DFT results

When Ce-doped m-ZrO₂ (P21/c, 6.25% of cation sites) with layer-by-layer dopant filling of adjacent cation planes normal to the polar phase's c axis (relaxed lattice, Zr₃₀Ce₂O₆₄ simulation cell) is calculated with r²SCAN+rVV10, the effective coordination number of Ce is 6.8, the mean bond length of Ce is 2.253 Å, the effective coordination number of Zr is 6.7, the mean bond length of Zr is 2.146 Å, the effective coordination number of O is 3.4 and the mean bond length of O is 2.151 Å.
When Ce:HfO₂ in the antipolar Pbca phase, 12.5 cation% Ce (0 GPa, Hf₂₈Ce₄O₆₄ quasirandom supercell, single configuration) is calculated with r²SCAN+rVV10, the effective coordination number of Ce is 6.8, the mean bond length of Ce is 2.265 Å, the effective coordination number of Hf is 6.8, the mean bond length of Hf is 2.139 Å, the effective coordination number of O is 3.4 and the mean bond length of O is 2.148 Å.